First-principles data

Ca3N2 (R-3c), at 600 K | r2SCAN meta-GGA | frequency below which heat is carried in 100 nm grains (50%) 96 cm-1 | frequency below which heat is carried in 100 nm grains (90%) 261 cm-1
Mg3ZnO4 (Cmmm), at 300 K | r2SCAN meta-GGA | frequency below which heat is carried in 100 nm grains (50%) 242 cm-1 | frequency below which heat is carried in 100 nm grains (90%) 416 cm-1
Tb3Cu3Sb4 (I-43d), at 300 K | r2SCAN meta-GGA | frequency below which heat is carried in 100 nm grains (50%) 49 cm-1 | frequency below which heat is carried in 100 nm grains (90%) 124 cm-1
Mg2SnSiAs4 (I-4), at 600 K | r2SCAN+rVV10 | frequency below which heat is carried in 100 nm grains (50%) 52 cm-1 | frequency below which heat is carried in 100 nm grains (90%) 126 cm-1